Simulation summary

Within GGA-PBE, Be8NbCr3 (P3m1, trigonal) is found to have a mean atomic volume of 9.5 Å3/atom.